DFT results

| compound | symmetry | method | result |
|---|---|---|---|
| ordered In₁.₅Al₀.₅O₃ | No. 146 | DFT-r2SCAN | ρ_calc 6.74 g/cm³; energy relative to the most stable decomposition products 61 meV per atom; crystal binding energy relative to isolated atoms 4.92 eV/atom |
| ReRh | No. 62 | DFT-r2SCAN | average volume per atom 14.0 Å³/atom |